Calculated properties

rev-vdW-DF2 predicts that Nb on W's site beside N on Se's site in free-standing monolayer 2H-WSe2 has a most stable charge with Fermi level in mid gap of -1 e. r2SCAN+rVV10 predicts that a vacancy of S beside a vacancy of S across the layer in free-standing monolayer 2H-MoS2 has a most stable charge with Fermi level in mid gap of 0.00 e. r2SCAN+rVV10 gives substitutional Rh on the Mo site in freestanding 2H-MoSe2 monolayer a most stable charge with Fermi level in mid gap of 0.00 e. dielectric-dependent range-separated hybrid r2SCAN predicts that Cr on B's site in free-standing monolayer h-BN has a most stable charge with Fermi level in mid gap of 0.00 e, a highest stable charge of 1 e and a lowest stable charge of -1 e. rev-vdW-DF2 gives Br adatom on a freestanding 2H-WS2 monolayer a most stable charge with Fermi level in mid gap of 0.00 e. r2SCAN+rVV10 gives Li interstitial impurity inside a free-standing trigonal-prismatic (2H) MoTe2 monolayer a most stable charge with Fermi level in mid gap of 0.00 e. dielectric-dependent range-separated hybrid r2SCAN gives free-standing 1T-PtSe2 monolayer with Se at the Pt site a most stable charge with Fermi level in mid gap of 0.00 e, a highest stable charge of 1 e and a lowest stable charge of 0.00 e. r2SCAN+rVV10 gives free-standing 1T-SnS2 monolayer with Mg at the Sn site a most stable charge with Fermi level in mid gap of 0.00 e. HSE06 hybrid DFT gives free-standing single layer of 1T-HfSe2 with one adsorbed bismuth atom a most stable charge with Fermi level in mid gap of 1 e, a highest stable charge of 2 e and a lowest stable charge of 0.00 e. r2SCAN+rVV10 gives OH on S's site in free-standing monolayer 1T-ZrS2 a most stable charge with Fermi level in mid gap of 1 e.